- tetragonal Al2Ag2La [I4/mmm, tetragonal], uniaxial [110] strain of +2%: DFT-LDA atomic volume 20.5 Å³ per atom